With r2SCAN+rVV10, we obtain for a Ta atom (bonded to 5 Cl, and to O of the surface) of intact adsorbed TaCl5 on pristine (001) facet of m-HfO2 (adsorbate coverage of 0.95 per nm²) (remark: the surface is metastable, as it has a lower form; at best metastable, as a reacted form is lower) a minimum Ta–Cl bond length of 2.31 angstrom, a longest Ta–Cl bond of 2.49 angstrom, an interatomic distance of the Ta-O bond (adsorbate to substrate) of 1.88 angstrom and a height h above the top non-H atom of the adsorbate-free slab of 1.6 angstrom.